| compound | space group | method | birefringence | refractive index | experiment |
|---|---|---|---|---|---|
| CsN3 | C2/m | r2SCAN, of the electrons alone, at long wavelengths | 0.368 | 1.655 | - |
| MgCN2 | R-3m | r2SCAN, of the electrons alone | 0.508 | 1.794 | - |
| LiBr·H2O | Pmma | r2SCAN, of the electrons alone | 0.079 | 1.679 | - |
| SrHgO2 | P63/mmc | HSE06, of the electrons alone, at long wavelengths | 0.258 | 1.816 | - |
| HgMo3Te2Se4 | P-6m2 | r2SCAN, of the electrons alone, at long wavelengths | 1.566 | 3.564 | - |
| PON | Pna21 | HSE06, of the electrons alone, at long wavelengths | 0.185 | 1.712 | - |
| RbPb2Br5 | I4/mcm | r2SCAN, of the electrons alone, at long wavelengths | 0.260 | 2.132 | - |
| MoTeO6 | R-3 | r2SCAN, of the electrons alone, at long wavelengths | 0.087 | 2.530 | - |
| Ta2O3(C2O4)2 | C2/m | r2SCAN, of the electrons alone, at long wavelengths | 0.203 | 1.813 | - |
| CaPbPoTe | P4/mmm | r2SCAN, of the electrons alone, at long wavelengths | 0.756 | 4.093 | - |
| Ti(SCN)2Cl2 | P2/c | r2SCAN, of the electrons alone | 0.792 | 2.066 | - |
| K2Pd(CN)4 | P-1 | HSE06, of the electrons alone, at long wavelengths | 0.206 | 1.461 | - |
| TlCl | Pm-3m | r2SCAN, of the electrons alone, at long wavelengths | 0.000 | 2.262 | refractive index 2.193 (single crystal) |
| PbBrCl | P4/nmm | r2SCAN, of the electrons alone, at long wavelengths | 0.016 | 2.338 | - |
| Tl3BiBr6 | P42/m | r2SCAN, of the electrons alone | 0.065 | 2.271 | - |
| TlCa2AsTe4 | Cm | r2SCAN, of the electrons alone, at long wavelengths | 0.529 | 3.938 | - |